Calculated properties

DFT (r2SCAN) gives a NbW2Mo3(010) slab in #65 (d_slab = 4.7 Å) a mean distance to the nearest neighbour of 2.651 Å, a distance between the film's outermost nuclei of 2.914 Å and a shortest distance between two atoms of 2.638 Å.
DFT (r2SCAN) gives a V2WB6(10-10) slab in #191 (d_slab = 13.6 Å) a mean distance to the nearest neighbour of 1.908 Å, a distance between the film's outermost nuclei of 12.17 Å and a shortest distance between two atoms of 1.704 Å.
DFT (r2SCAN) predicts that an Au5Cu4(001) slab in #139 (d_slab = 3.6 Å) has a mean distance to the nearest neighbour of 2.526 Å, a distance between the film's outermost nuclei of 1.867 Å and a shortest distance between two atoms of 2.383 Å.
DFT (PBEsol) predicts that a (110) film of Rh4Pt5 (about 12 Å thick ({100} on the underlying cubic axes), with Ni for the outermost Pt) has a mean distance to the nearest neighbour of 2.584 Å, a height between the outermost atoms of 9.322 Å and a distance from a replaced site to the nearest atom of the rest of the film of 2.498 Å.
hybrid DFT (HSE06) gives a K2NaRhF6(110) slab in #225 (d_slab = 11.8 Å) a mean distance to the nearest neighbour of 2.148 Å, a distance between the film's outermost nuclei of 11.35 Å and a shortest distance between two atoms of 1.937 Å.
DFT (r2SCAN) gives a Hf2Ge(101) slab in #140 (d_slab = 6.1 Å) a mean distance to the nearest neighbour of 2.738 Å, a distance between the film's outermost nuclei of 4.545 Å and a shortest distance between two atoms of 2.690 Å.
DFT (r2SCAN) gives an Au3AgSn3(10-11) slab in #148 (d_slab = 12.9 Å) a mean distance to the nearest neighbour of 2.741 Å, a distance between the film's outermost nuclei of 11.42 Å and a shortest distance between two atoms of 2.703 Å.
DFT (PBEsol) gives a Sr2CoPtO6(100) slab in #87 (d_slab = 5.2 Å) a mean distance to the nearest neighbour of 1.932 Å, a distance between the film's outermost nuclei of 4.825 Å and a shortest distance between two atoms of 1.650 Å.
DFT (PBEsol) predicts that a BaEu2NiO5(100) slab in #71 (d_slab = 7.5 Å) has a mean distance to the nearest neighbour of 2.129 Å, a distance between the film's outermost nuclei of 6.381 Å and a shortest distance between two atoms of 1.855 Å.
hybrid DFT (HSE06) predicts that the (010) surface of HfSiC2 in Pmc21 (12.4 Å film) has a mean distance to the nearest neighbour of 1.942 Å, a distance between the film's outermost nuclei of 10.13 Å and a shortest distance between two atoms of 1.859 Å.
DFT (PBEsol) predicts that a (100) thin film of Sc3SiN (roughly 9 angstroms thick, using the ordered phase's crystallographic axes, outermost scandium atoms replaced by lutetium) has a mean distance to the nearest neighbour of 2.287 Å, a height between the outermost atoms of 8.668 Å and a distance from a replaced site to the nearest atom of the rest of the film of 2.130 Å.
DFT (r2SCAN) gives a BaGaAl(100) slab in #129 (d_slab = 4.4 Å) a mean distance to the nearest neighbour of 2.797 Å, a distance between the film's outermost nuclei of 2.757 Å and a shortest distance between two atoms of 2.563 Å.